DFT-LDA predicts that a rutile (101) TiO2/GeO2 SL (1 then 3 cation planes per repeat, cell relaxed to zero stress and then held fixed, P21/c symmetry, axes referred to ideal rutile, one domain, 0 K) (remark: the same calculation in r2SCAN+rVV10 missed its lab check; undoped rutile TiO2 comes out much too soft) has a relative permittivity perpendicular to the layers, evaluated between ±1 MV/cm of 18.7, an out-of-plane ΔP at E = 1 MV/cm of 1.57 μC/cm² and an energy storage density (ESD) for a cross-plane field of 1 MV/cm of 0.78 J/cm³. DFT (PBEsol) predicts that perovskite BaZrO3 with 4 Zr replaced by Sn in a supercell of 8 formula units (one special quasirandom structure, stress-free geometry, space group P2/m, pseudocubic a ≤ b ≤ c, mechanically clamped single domain at 0 K) (remark: not checked against measurements; its symmetry isn't settled) has a secant permittivity along b between ±1 MV/cm of 32.4, an induced polarization ΔP along b at E = 1 MV/cm of 2.78 μC/cm² and a stored energy density ∫E dP from 0 to 1 MV/cm along b of 1.39 J/cm³. r2SCAN+rVV10 with PBEsol's Born charges and ε∞ predicts that S-substituted anatase TiO2 (1 S on O sites per 16 formula units) (stress-free, space group P1, the ideal anatase cell's axes a ≤ b, single domain at 0 K and fixed strain) (remark: this method missed its lab check; functionals give different space groups; seems to include a switch that may be irreversible; the cell is polar, so this may be a frozen ferroelectric's response) has a secant permittivity along b between ±1 MV/cm of 90.4, a b-axis induced polarization at E = 1 MV/cm (stiffer bias polarity) of 5.94 μC/cm², a volumetric capacitive energy density at 1 MV cm⁻¹ along b, for the field sign giving the smaller induced polarization of 2.91 J/cm³, a field-induced polarization at 1 MV/cm along b in the softer sense of 9.89 μC/cm² and a Wst (1 MV/cm, E ∥ b, softer sense) of 3.04 J/cm³. DFT-LDA gives perovskite BaTiO3 with 1 La for Ba and 1 K for Ba in 8 formula units (lowest arrangement found, stress-free, space group Cm, pseudocubic axes a ≤ b ≤ c, single domain at 0 K and fixed strain) (remark: the same calculation in r2SCAN+rVV10 missed its lab check; seems to include a switch that may be irreversible; the cell is polar, so this may be a frozen ferroelectric's response) a secant permittivity along b between ±1 MV/cm of 253, a b-axis induced polarization at E = 1 MV/cm (stiffer bias polarity) of 8.56 μC/cm², a volumetric capacitive energy density at 1 MV cm⁻¹ along b, for the field sign giving the smaller induced polarization of 3.64 J/cm³, a field-induced polarization at 1 MV/cm along b in the softer sense of 36.04 μC/cm² and a Wst (1 MV/cm, E ∥ b, softer sense) of 3.91 J/cm³.